Computed values

BaPd4Ge4 (space group I4/m, No. 87), (001) face, film 9.5 angstroms in thickness
functional: WC
DOS within ~0.2 eV of EF: 0.600 states/eV per atom